Simulation summary

1. BeCd3Se4 in I-42m: PBEsol formation energy -0.61 eV per atom
2. Ga₂AlAg₃S₆ in P31m: HSE06 formation energy -0.60 eV per atom
3. Cd₂Pb₄SeTe₅ in P3m1: PET-OMat-S (machine-learned potential) formation energy -0.39 eV per atom
4. barium aluminum tantalate in Fm3̄m: r²SCAN+D3(BJ)-ATM formation energy -3.34 eV per atom
5. SnNiCo₃Y in P2/m: r2SCAN formation energy -0.20 eV per atom
6. CsNa2Sb in Fm-3m: RPA@r²SCAN formation energy -0.52 eV per atom
7. MnTl₂Cl₅Br in I4mm: MACE-MPA-0 (machine-learned potential) formation energy -1.10 eV per atom
8. SrBaGe₄P₄ in P2/m: rVV10 formation energy -0.45 eV per atom
9. Mo₃S₅Te in Cm: rev-vdW-DF2 formation energy -0.90 eV per atom
10. Cu₂CaSi in P6₃/mmc: r²SCAN+SOC formation energy -0.34 eV per atom
11. SrZnHgAl2 in Cmcm: BLYP formation energy -0.48 eV per atom
12. Mo₂W in P1̄: MACE-MPA-0 (machine-learned potential) formation energy 0.00 eV per atom
13. SnMoO₄ in P2₁3: HSE06 formation energy -1.74 eV per atom
14. Hf₃SeS in Cmcm: r2SCAN formation energy -1.17 eV per atom
15. SrLi2Te2 in I4/mmm: vdW-DF3-opt2 formation energy -1.27 eV per atom
16. NiCaF₆ in R3̄: RPA@r²SCAN (remark: doubtful: it includes the strain energy of another functional's geometry) formation energy -2.47 eV per atom
17. Ag₃Cu₃O₂ in P1: optB88-vdW formation energy -0.23 eV per atom
18. GaIn₂Sc₂N₅ in R3m: PET-OMAD-S+D3(BJ) (machine-learned potential) formation energy -0.89 eV per atom
19. AlGaInYAs₄ in Pm: HSE06 (remark: doubtful: it includes the strain energy of another functional's geometry) formation energy -0.61 eV per atom
20. Ga₃P₂Sb in Cm: AM05 (remark: doubtful: it includes the strain energy of another functional's geometry) formation energy -0.25 eV per atom
21. Zr₃LuN₄ in Pm3̄m: WC formation energy -1.95 eV per atom
22. CdHgSSe in P3m1: r²SCAN+rVV10 formation energy -0.51 eV per atom
23. Ca₅SrGe₂O₂ in I4/mmm: MACE-MPA-0 (machine-learned potential) formation energy -1.59 eV per atom
24. AlGaPSb in R3m: r2SCAN formation energy -0.38 eV per atom
25. Cd₂MgO₃ in P3m1: PBEsol formation energy -1.54 eV per atom
26. MgHfCu4 in F-43m: HSE06 formation energy -0.10 eV per atom
27. CaZnOS in P63mc: LDA (remark: doubtful: it includes the strain energy of another functional's geometry) formation energy -2.11 eV per atom
28. CdCa₂I₆ in C2/m: SevenNet-l3i5+D3(BJ) (machine-learned potential) formation energy -1.58 eV per atom
29. CdAg₂SiTe₄ in I4̄2m: r²SCAN+rVV10 formation energy -0.18 eV per atom
30. InNa₄I₅ in Immm: r²SCAN+D4 formation energy -1.44 eV per atom
31. CaSb2 in Cmcm: MS2 (remark: doubtful: it includes the strain energy of another functional's geometry) formation energy -0.64 eV per atom
32. GaFe₅ in Cmmm: r²SCAN+rVV10 (remark: doubtful: it includes the strain energy of another functional's geometry) formation energy -0.07 eV per atom